Computed values

* RaNiH6 (R-3m): r2SCAN shifted to the HSE06 gap no(589 nm) 2.12, nc(589 nm) 2.14
* glauberite sodium calcium sulfate: r2SCAN+SOC SOC-induced valence-band spin splitting 0.00 meV, VB spin-splitting coefficient α 0.00 eV Å, spin-orbit-induced spin splitting in the conduction band 0.00 meV, coefficient α of the linear-in-k spin splitting in the conduction band 0.00 eV Å